DFT results

compound, space group, method, result
orthorhombic Ba2Co(SeO3)2Cl2, No. 58, r2SCAN+U, Ba root mean square displacement (1D RMSD) at 298 K 0.103 angstrom; Co root mean square displacement (1D RMSD) at 298 K 0.095 angstrom; Se root mean square displacement (1D RMSD) at 298 K 0.093 angstrom; Cl root mean square displacement (1D RMSD) at 298 K 0.124 angstrom; O root mean square displacement (1D RMSD) at 298 K 0.117 angstrom
dashkovaite (magnesium formate dihydrate), -, r2SCAN+rVV10, Mg root mean square displacement (1D RMSD) at 298 K 0.111 angstrom; H root mean square displacement (1D RMSD) at 298 K 0.203 angstrom; C root mean square displacement (1D RMSD) at 298 K 0.134 angstrom; O root mean square displacement (1D RMSD) at 298 K 0.143 angstrom
orthorhombic Nd4O4Se3, No. 38, r²SCAN, Nd root mean square displacement (1D RMSD) at 298 K 0.075 angstrom; O root mean square displacement (1D RMSD) at 298 K 0.083 angstrom; Se root mean square displacement (1D RMSD) at 298 K 0.102 angstrom
CuInMo2O8, C2/c, r²SCAN, Cu root mean square displacement (1D RMSD) at 298 K 0.098 angstrom; In root mean square displacement (1D RMSD) at 298 K 0.074 angstrom; Mo root mean square displacement (1D RMSD) at 298 K 0.067 angstrom; O root mean square displacement (1D RMSD) at 298 K 0.086 angstrom
alpha-strontium metatantalate, -, r²SCAN, Sr root mean square displacement (1D RMSD) at 298 K 0.080 angstrom; Ta root mean square displacement (1D RMSD) at 298 K 0.060 angstrom; O root mean square displacement (1D RMSD) at 298 K 0.077 angstrom
tetragonal Li2SrGeS4, No. 121, r²SCAN, Li root mean square displacement (1D RMSD) at 298 K 0.144 angstrom; Sr root mean square displacement (1D RMSD) at 298 K 0.106 angstrom; Ge root mean square displacement (1D RMSD) at 298 K 0.089 angstrom; S root mean square displacement (1D RMSD) at 298 K 0.104 angstrom
Rb2AgNbSe4, Fddd, r2SCAN+rVV10, Rb root mean square displacement (1D RMSD) at 298 K 0.183 angstrom; Ag root mean square displacement (1D RMSD) at 298 K 0.175 angstrom; Nb root mean square displacement (1D RMSD) at 298 K 0.120 angstrom; Se root mean square displacement (1D RMSD) at 298 K 0.153 angstrom
orthorhombic MoRu3, No. 25, r²SCAN, Mo root mean square displacement (1D RMSD) at 298 K 0.056 angstrom; Ru root mean square displacement (1D RMSD) at 298 K 0.054 angstrom
zircon-type thorium orthogermanate, -, r²SCAN, Th root mean square displacement (1D RMSD) at 298 K 0.063 angstrom; Ge root mean square displacement (1D RMSD) at 298 K 0.064 angstrom; O root mean square displacement (1D RMSD) at 298 K 0.091 angstrom
β-tricalcium dinitride, -, r²SCAN, Ca root mean square displacement (1D RMSD) at 298 K 0.087 angstrom; N root mean square displacement (1D RMSD) at 298 K 0.091 angstrom
double perovskite La2ZnIrO6, -, r²SCAN, La root mean square displacement (1D RMSD) at 298 K 0.078 angstrom; Zn root mean square displacement (1D RMSD) at 298 K 0.076 angstrom; Ir root mean square displacement (1D RMSD) at 298 K 0.057 angstrom; O root mean square displacement (1D RMSD) at 298 K 0.088 angstrom
Sr4Al6O12Se, I-43m, r²SCAN, Sr root mean square displacement (1D RMSD) at 298 K 0.107 angstrom; Al root mean square displacement (1D RMSD) at 298 K 0.078 angstrom; O root mean square displacement (1D RMSD) at 298 K 0.114 angstrom; Se root mean square displacement (1D RMSD) at 298 K 0.126 angstrom